DFT results

compound	symmetry	case	theory	result
CuAu-type In0.5Ga0.5As	-	-	r²SCAN+rVV10 with HSE06 band edges	p-type pinning level above the valence band edge -0.68 eV; n-type doping limit (E_CBM − E_F) -0.82 eV
ordered Cd0.75Zn0.25S	P-43m, No. 215	(100) face, a half-occupied layer of Cd termination above 2 S	DFT (r2SCAN)	out-of-plane displacement of outer cadmium atoms (positive away from the slab centre) -1.18 angstrom